Formula	Space group	Method	Result
tetragonal Hf2IrAu3	#99	r²SCAN	electrons per atom (filled shells, Hf 5d) 3.0; band centre from the Fermi level (filled shells, Hf 5d) -3.28 eV; electrons per atom (filled shells, Ir 5d) 8.1; band centre from the Fermi level (filled shells, Ir 5d) -2.51 eV; electrons per atom (filled shells, Au 5d) 9.5; band centre from the Fermi level (filled shells, Au 5d) -5.44 eV
monoclinic C4H4ILiO5	#14	r2SCAN+rVV10 shifted to the HSE06 gap	onset of direct absorption at 1 per μm 3.65 eV; theoretical onset above band gap 0.11 eV; onset of direct absorption at 10 per μm 3.77 eV; direct absorption at 589 nm 0.00 per μm; efficiency of an ideal solar cell 0.5 μm thick by direct absorption 0.7 %
Hf2CuP	P21/m	r²SCAN	reflectance (450 nm) 42 %; reflectance (550 nm) 41 %; reflectance (633 nm) 42 %; reflectance (650 nm) 43 %
Ca2GaAl7	P4mm	r²SCAN	electrons per atom (filled shells, Ga 4s) 1.1; band centre from the Fermi level (filled shells, Ga 4s) -7.33 eV; electrons per atom (filled shells, Ga 4p) 2.7; band centre from the Fermi level (filled shells, Ga 4p) -3.29 eV; electrons per atom (filled shells, Al 3p) 2.4; band centre from the Fermi level (filled shells, Al 3p) -3.55 eV